DFT results

Task: estimate the rev-vdW-DF2 result for atomic F on the Ni-terminated δ-Ni2Si(100) surface (axes b < a < c, the most weakly bound atom of an adsorbed layer of 9.6 F atoms/nm² (5 per cell), with the others left on the surface, most stable site) (remark: the layer reconstructs the surface, and other reconstructions may be lower; metastable, as a structure with another adatom moved lies lower).
Answer: signed vertical distance of F above the clean slab's top atoms 1.68 Å, distance from the fluorine atom to its nearest silicon neighbor 1.70 Å, distance from the fluorine atom to its nearest nickel neighbor 2.07 Å, nearest-neighbor F–F distance between this atom and the rest of the layer 2.47 Å and AIM atomic charge q_F -0.79 e